Calculated properties

When a S monovacancy (VS) in B1 CaS is calculated with HSE06 hybrid DFT (remark: further charges may be stable), the transition level ε(+2/+1) measured from the VBM is 1.62 eV, the transition level ε(+2/+1) measured down from the CBM is 1.79 eV, the transition level ε(+1/0) measured from the VBM is 2.76 eV and the transition level ε(+1/0) measured down from the CBM is 0.66 eV.

When ZnSrSbF(100) surface in P4/nmm (terminated by ZnSrSbF over ZnSrSbF, from the bulk band edges) is calculated with HSE06 hybrid DFT, the EA is 2.99 eV.